First-principles data

AM05 predicts that Mn₂GaSi (P4/mmm) (remark: doubtful: it includes the strain energy of another functional's geometry) has an energy of formation of -0.26 eV per atom.

DFT (LDA) gives ordered PbS₀.₇₅Se₀.₂₅ (Pmmm) an energy of formation of -0.61 eV per atom.

SevenNet-l3i5 (machine-learned potential) predicts that Pt₃Ag (P4/mmm) has an energy of formation of 0.00 eV per atom.

r2SCAN+rVV10+SOC predicts that Cu4Zn2Si2Se5S3 (P1) (remark: doubtful: it includes the strain energy of another functional's geometry) has an energy of formation of -0.56 eV per atom.

DFT-HSE06 gives CdRh2In (Fm-3m) an energy of formation of -0.51 eV per atom.

DFT-HSE06 predicts that Mg₂La₃Ag (P4/mmm) has an energy of formation of -0.21 eV per atom.

DFT (LDA) gives Rh7Al (Fm-3m) (remark: doubtful: it includes the strain energy of another functional's geometry) an energy of formation of -0.26 eV per atom.

r2SCAN+rVV10 gives YVO₄ (yttrium vanadate) (Cmcm) an energy of formation of -3.23 eV per atom.

rVV10 predicts that La₄TeSe₃Cl₄ (Fmm2) has an energy of formation of -2.17 eV per atom.

MACE-MPA-0 (machine-learned potential) predicts that HgMgZnS3 (Cm) has an energy of formation of -0.77 eV per atom.

DFT-PBEsol gives Rb₂InGaS₄ (P2/m) an energy of formation of -0.87 eV per atom.

DFT (LDA) predicts that ZrGeO4 (I41md) has an energy of formation of -2.85 eV per atom.